{"compound": "Si", "system": "hydrogen interstitial defect next to an iron interstitial defect, charge +1, spin 1, about Cs symmetry, nucleus: Si with 1 H at 1.72 Å, 1 Fe at 2.30 Å and 4 Si at 2.35 to 2.55 Å, 2.3 Å from the atom with the most spin", "method": "HSE06 hybrid DFT", "remark": "the isotropic part lacks core polarization", "isotropic ²⁹Si hyperfine coupling a [MHz]": 27.1, "axial ²⁹Si hyperfine coupling b (A∥ = a + 2b) [MHz]": -2.63}
{"compound": "β-Si3N4", "space_group": "P63/m", "system": "C on N's site next to a vacancy of N, charge +1, spin 1/2, on the N site with 3 Si at a mean 1.74 Å and the N site with 3 Si at a mean 1.74 Å, about C1 symmetry, nucleus: Si with 4 N at 1.72 to 1.75 Å, 4.47 Å from the atom with the most spin", "method": "r2SCAN on HSE06 geometries", "remark": "this charge is never the stable one; the isotropic part lacks core polarization", "isotropic ²⁹Si hyperfine coupling a [MHz]": -7.23, "axial ²⁹Si hyperfine coupling b (A∥ = a + 2b) [MHz]": -0.80}
{"compound": "4H-SiC", "space_group": "P63mc", "system": "N on C's site next to a vacancy of C, 4H polytype, charge 0, spin 1/2, on the hexagonal site of C and the quasi-cubic site of C, about Cs symmetry, nucleus: Si with 2 C at 2.01 Å and 3 Si at 2.37 to 2.63 Å, 2.63 Å from the atom with the most spin", "method": "HSE06 hybrid DFT", "remark": "the isotropic part lacks core polarization", "isotropic ²⁹Si hyperfine coupling a [MHz]": 86.9, "axial ²⁹Si hyperfine coupling b (A∥ = a + 2b) [MHz]": -8.35}